First-principles data

| Formula | Case | Theory | Remark | Result |
|---|---|---|---|---|
| SiO2 on the polar faces of 4H-SiC | O atom (bonded to 1 H at 1.03 Å and 2 Si at 1.74 to 1.82 Å; 2.8 Å from the defect's centre; 1.0 Å into the amorphous SiO2 from the interface at the Si face (0001) of 4H-SiC) at interstitial H (charge +1; 3.8 Å into the amorphous SiO2 from the interface at the Si face (0001) of 4H-SiC) in a stack | HSE06 ΔSCF | atoms' shifts narrowly missed their lab check; one small model of the interface; a bond of the stack has broken | O 1s CLS vs. mean BE inside defect-free a-SiO2 2.14 eV |
| Al(EtCp)Cl2 adsorbed on Al/Co-terminated CoAl(110) | - | r2SCAN+rVV10//rev-vdW-DF2 | the same calculation in rev-vdW-DF2 missed its lab check on binding energies; the slab's lower magnetic state isn't used | harmonic free energy of adsorption at 10 Pa and 200 °C -2.21 eV; harmonic free energy of adsorption at 10 Pa and 300 °C -1.90 eV; harmonic free energy of adsorption at 10 Pa and 400 °C -1.59 eV |
| heavily antimony-doped 3C-SiC (F-43m, doping concentration 3.0×10²¹ cm⁻³, 6.25% C-site substitution) | periodic array of neutral dopants, at the undoped r2SCAN lattice, no spin-orbit coupling | HSE06 on r2SCAN geometries | this method missed its lab check | computed Eg(charged) − Eg(neutral) for the undoped host with as many extra electrons in jellium -0.108 eV; optical mass of the pristine host at the same free-electron density with compensating jellium 0.392 m_0; unscreened plasma energy ħω_p of the undoped host at the same electron density in jellium 3.26 eV |
| Si3Ge (P-4m2) with Ga on 2.08% of the Si sites (7.5×10²⁰ cm⁻³) | ordered alloy, periodic array of neutral dopants, site beside 2 Si and 2 Ge, at the undoped r2SCAN lattice, a competing form, moved to the site beside 4 Si, site symmetry -42m | r2SCAN | not checked against measurements | energy relative to the preferred form with site symmetry mm2 0.12 eV; average Ga nearest-neighbor distance 2.385 Å; Ga offset from the regular lattice position 0.00 Å |
| W(110)–amorphous Al2O3–W(110) junction with O added at an areal density of 6.2 nm⁻² | model's 79 O atoms bonded to three Al in the amorphous Al2O3 in a stack | PBEsol on r2SCAN geometries | atoms' shifts narrowly missed their lab check; one small model of the interface; the stack has a lower, rebuilt form; the shift's zero is unsure by a few tenths of an eV | average O 1s binding energy shift without final-state screening, with zero at the mean line in amorphous Al2O3 at a distance of 3 to 5.5 Å from the metal 0.03 eV; minimum initial-state ΔEB(O 1s) relative to the mean EB at 3–5.5 Å from the metal in amorphous Al2O3 -0.90 eV; highest O 1s binding energy shift in the initial-state approximation, relative to the average binding energy in amorphous Al2O3 at 3–5.5 Å from the metal 0.78 eV |
| clean Si(001)-(2×1) with rebonded SB steps | reaction AsH3(g) → AsH2* + H* (dissociative adsorption) at the two atoms of the upper terrace's last dimer (bare Si and bare Si), 4.73 nm² cell | transition-state theory on r2SCAN+rVV10 | this method missed its lab check on barriers; the steps were kept buckled, though a level form with spins is lower in some methods | log10 r (r in s⁻¹ per free site), from the gas phase at 1 Torr and 400 °C 4.0; log10 r (r in s⁻¹ per free site), from the gas phase at 1 Torr and 600 °C 3.7; log10 r (r in s⁻¹ per free site), from the gas phase at 1 Torr and 800 °C 3.6; log10 r (r in s⁻¹ per free site), from the gas phase at 1 Torr and 1000 °C 3.5; log10(k/s⁻¹) from the adsorbed state at 400 °C 9.2; log10(k/s⁻¹) from the adsorbed state at 600 °C 10.1 |
| gamma2′-AuCd | axes b < a < c | r2SCAN + Boltzmann transport with electron-phonon scattering | this method missed its lab check | ρph along the a axis at 295 K 6.84 μΩ-cm; electron-phonon resistivity at 295 K along [010] 8.28 μΩ-cm; ρc(295 K), phonon-limited 8.13 μΩ-cm; electron-phonon resistivity ρe-ph at 295 K (inverse of the orientationally averaged conductivity) 7.69 μΩ-cm; EMFP at 295 K (ρλ product / phonon-limited resistivity) 12.1 nm |
| clean (111) facet of Cu | reaction RuO4 → RuO3* + O* at a full inhibitor layer of pivalic acid (bound by tBuCOOH → C5H9O2* + ½ H2; 3.4 per nm²), 1.48 nm² cell, gas at 10 Pa | transition-state theory on r2SCAN+rVV10 | not checked against measurements; from a constrained structure, not a true saddle; the inhibitors move aside, over an unknown barrier; with estimated vibrations | Arrhenius activation energy of the surface reaction starting from the adsorbed state at 250 °C 0.81 eV; lg(A/s⁻¹) for the forward reaction of the adsorbed reactant, T = 250 °C 13.2; log10 of the rate constant from the adsorbed state in s⁻¹ at 250 °C 5.3; log10 kr (reverse reaction, kr in s⁻¹) at 250 °C 9.4; log10 of forward reaction events per site per second at 250 °C, disregarding the reverse reaction 4.2 |